{"compound": "one Rh atom on free-standing monolayer graphene with a pore from four removed atoms (one C and its three nearest neighbours) edged by 6 atoms each bearing one H", "system": "at its final position after adsorption", "method": "r2SCAN+rVV10", "Bader charge on the Rh atom [e]": 0.23, "Hirshfeld spin population of Rh, N↑ − N↓ [μB]": 0.05, "net magnetic moment (spin) [μB]": 1, "shortest Rh–H interatomic distance [Å]": 1.75, "shortest Rh–C interatomic distance [Å]": 1.97}
{"compound": "clean Rh(111)", "system": "surface Rh atom (bonded to 9 Rh, and to 2 C of the adsorbate; 0.2 Å above the adsorbate-free surface's top heavy atom; one of 2 alike) beside reacted dicobalt hexacarbonyl tert-butylacetylene (split into C10H10Co2O4 (on Rh) and 2 × CO (on Rh)), at a coverage of 1.01/nm²", "method": "r2SCAN on r2SCAN+rVV10 geometries", "remark": "other products may be lower", "ground-state q_Bader(Rh) [e]": 0.12, "atoms-in-molecules (AIM) charge on Rh with the core vacancy present and its charge counted [e]": -0.01, "range of initial-state Rh 3d5/2 core-level shifts among like atoms (max − min) [eV]": 0.10}
{"compound": "Rh interstitial in a-NbN", "system": "starting positions at the largest voids, after relaxation, mean over sites", "method": "r²SCAN", "remark": "a learned potential made the glass", "q_Bader(Rh) at the energy minimum [e]": -0.30, "Bader volume of Rh at rest [Å³]": 17.6, "magnetic moment of Rh at its equilibrium site [μB]": 0.0, "shortest interatomic distance from Rh after relaxation [Å]": 2.09}
{"compound": "isolated Rh atom on substrate-free 1H-WS2 single layer with a through-thickness S divacancy, one S atom missing from each face at the same lateral site", "system": "at its final position after adsorption", "method": "r2SCAN+rVV10", "Bader charge on the Rh atom [e]": -0.13, "Hirshfeld spin population of Rh, N↑ − N↓ [μB]": 0.81, "net magnetic moment (spin) [μB]": 1, "shortest Rh–W interatomic distance [Å]": 2.59}